DFT results

1. orthorhombic Cu2CoGaSe4 (copper cobalt gallium selenide) [Fmm2, orthorhombic], all spins aligned parallel: hybrid DFT (HSE06) calculated E_gap 0.00 eV
2. tetragonal Rb2CdPbTe4 (rubidium cadmium lead telluride) [I-42m, tetragonal]: hybrid DFT (HSE06) calculated E_gap 0.75 eV